Calculated properties

With r2SCAN+rVV10, we obtain for an m-Hf0.5Zr0.5O2 (-111) slab in vacuum (P21/c, 6 cation layers) (alternating Hf and Zr layers, bare, 2 Dy and 1 V_O per 44 Å² cell with Dy substituted for Hf, dopants in the second cation layer) (remark: this method missed its lab check; includes a move of the O vacancy to the surface) an E_seg of Dy from mid-film, negative = favorable of -0.551 eV per Dy.
With B3LYP-D4/C-PCM, we obtain for the third intermediate in the aqueous cleavage of the Si-Si bond of SiHF-Si on an edge of a ten-atom cage cut from silicon and capped with H, as on a (100) face (a cluster model of silicon) by F⁻ with NH4⁺ (3 further explicit waters, etchant at 1 mol/L, its parts already together, associative path; at this point: with the bond broken and a new group on the center) a Si-Si bond distance (bond to the leaving group) of 4.890 Å, a d(Si–O) of the new bond of 2.026 Å and an entering group–reaction centre–leaving group bond angle of 31 deg.
With r2SCAN-D4//ωB97X-D3(BJ), we obtain for the reactant complex of the gas-phase oxidative addition Rh(hfac)(CO) + HI → RhH(hfac)I(CO) (singlet; hfac: hexafluoroacetylacetonate) (remark: not checked against measurements) a H(298 K) − ΣH(free reactants, 298 K) of -111.1 kJ/mol.
With DFT (r2SCAN), we obtain for N on O's site next to a vacancy of O in alpha-Al2O3 (R-3c) (charge 0, C1 symmetry, local vibrational mode: the only one) (remark: its lab check passed, but had no case like this) a vibrational frequency in the harmonic approximation of 930 cm-1 and a ν̃_harm (¹⁴N → ¹⁵N at the defect's N) of 908 cm-1.
With HSE06-D3(BJ)//r2SCAN+rVV10 with a CCSD(T) cluster correction, we obtain for the etch step (*N)SiF3 + H(g) → *N• + SiHF3(g) (H• breaking the last Si-N back bond, from the Si side; once the site has reacted with 2 HF) on β-Si3N4(0001) slab capped with 6.0 NH2/nm² and 6.0 NH/nm² (cell area 1.50 nm²) (remark: this method missed its lab check on barriers; a lower path may exist; any barrier to the etchant's arrival is left out; semilocal DFT tends to lower or remove radicals' barriers; the saddle covers only a later part of the step) a reaction barrier measured from the adsorbed initial state of 1.02 eV, a transition-state energy relative to the separated reactants of 1.02 eV and a largest forward energy span between any two states of the reaction profile, including desorption of 1.02 eV.
With ωB97X-D3(BJ), we obtain for the reactant complex (RC) for Ti(CH3)Cl3 + (CH3)3CNH2 → Ti((CH3)3CNH)Cl3 + CH4 (protolysis, gas phase) (spin-zero state) a H-C bond distance (bond that forms during the reaction) of 2.54 Å and a Mayer bond index of the H-C bond that the reaction creates of 0.00.
With transition-state theory on rev-vdW-DF2//r2SCAN+rVV10, we obtain for the reaction O-H* + O-SiMe(OMe)2* → (O)2SiMe(OMe)* + MeOH (later ligand exchange; following O-H* + SiMe(OMe)3 → O-SiMe(OMe)2* + MeOH; the grafted Si is bonded to one O of the surface) on amorphous SiO2 with a surface OH density of 4.1 nm⁻² (cell area 1.45 nm²) (remark: r2SCAN+rVV10 missed its lab check on barriers; one patch of a glass that a learned potential made) a log_10 of the elementary rate constant k in s⁻¹ for passage over the barrier at T = 100 °C of -1.6, a log_10 of the elementary rate constant k in s⁻¹ for passage over the barrier at T = 200 °C of 1.2, a log_10 of the elementary rate constant k in s⁻¹ for passage over the barrier at T = 300 °C of 2.9 and a log_10 of the elementary rate constant k in s⁻¹ for passage over the barrier at T = 400 °C of 4.2.
With r2SCAN+rVV10, we obtain for a free-standing (011) film of 4 cation layers cut from polar orthorhombic (Pca21) ZrO2 (polar axis c, with 3 H2O taken up on each face and 1 × (H⁺ taken off on the positive face and H⁺ added on the negative face) per 38 Å² cell) (remark: not checked against measurements) a bulk-normalized polar displacement at the slab center (component along the bulk polarization) of 121 % and an absolute in-plane polar displacement of the cations with respect to the anions at mid-film of 0.258 Å.
Calculations on a substitutional W impurity at the Al site in cubic ordered Ga0.25Al0.75P (P-43m) (ordered alloy) with DFT (r2SCAN) (remark: this charge state isn't settled) yield a Bader charge of the W atom in charge state -1 of 0.88 e.
Calculations on polar orthorhombic (Pca21) ZrO2 with La on 6.25% of the cation sites and compensating vacancies on 1.56% of the O sites ((001) layer under equibiaxial strain of -3%, one Zr30La2O63 special quasi-random cell, domain-wall-free switching through Pbcm with oxygen displaced across the cation layers) with DFT (LDA) (remark: not checked against measurements) yield a polarisation switching barrier of 97.7 meV per formula unit, a reaction energy of polarization switching, E_final − E_initial, without dopant rearrangement of 5.7 meV per formula unit and a Ps along c (ΔP/2) of 64.7 μC/cm2.
With r2SCAN+rVV10, we obtain for a C atom (in CH4Al; bonded to 3 H and Al) of reacted AlHMe2 (split into CH4AlCl (with Cl from the slab, on Cl) and CH3 (on Si)) on Cl/Si(100)-(2×1) (1 ML, one Cl per dimer atom) (at a coverage of 0.85/nm²) (remark: other products may be lower) a r(C-H) of 1.09 Å, a r(C-Al) of 1.94 Å and a height above the topmost non-hydrogen atom of the adsorbate-free surface of 2.5 Å.
Calculations on a single Nb adatom at a B step (with a triangular microfacet) of Cu(111) with r2SCAN+rVV10 (remark: the adatom is metastable, as it's lower once it enters or rearranges the surface; functionals disagree on its spin) yield a ΔE(terrace → step foot) of -1.033 eV.
With ωB97M-V//ωB97X-D3(BJ), we obtain for the gas-phase ion-pair formation e⁻ + ScH(tBu)2 → Sc(tBu)2⁺ (rearranged) + H⁻ + e⁻ (remark: not checked against measurements) a thermodynamic threshold energy at 0 K of 7.35 eV.
Calculations on the reaction Cu(P(CH3)3)(acac)* → Cu(acac)* + P(CH3)3* on Al-terminated θ-CuAl2(001) precovered with 2.7 CH3CH(CH2)CH3 per nm² (1.83 nm² cell, acac: acetylacetonate) with r2SCAN+rVV10//rev-vdW-DF2 (remark: the same calculation in rev-vdW-DF2 missed its lab check on clean surfaces' barriers; the surface itself rearranges; a bond is so stretched that an adsorbate may be little more than its pieces; the layer rearranges into a higher form than its reference, and a lower one may exist; an adsorbed state may be short-lived; it may split as it lands; the saddle has no imaginary mode on a rigid slab; the search may have missed a lower arrangement of the layer; further bonds break past the saddle) yield an activation energy (Ea) relative to the adsorbed reactant state of 1.05 eV.
With optB88-vdW on rev-vdW-DF2 geometries, we obtain for an ordered monolayer of the phosphonic acid C11H25O3P (R-PO(OH)2 → RPO3H* + ½ H2, R = undecyl) on pristine RuAl(110) (coverage 3.99 molecules nm⁻², 1 per surface cell) (remark: not checked against measurements; r2SCAN+rVV10's magnetism here may be an artefact; noisy by about 0.05 eV) a substrate work function before coating of 4.91 eV.
With r2SCAN-D4//ωB97X-D3(BJ), we obtain for the pre-reactive complex for gas-phase ligand exchange between SiH2ClCH3 and BH3 to form SiH3Cl and BH2CH3 (spin-zero state) (remark: not checked against measurements) a H(298 K) − ΣH(free reactants, 298 K) of -75.3 kJ/mol.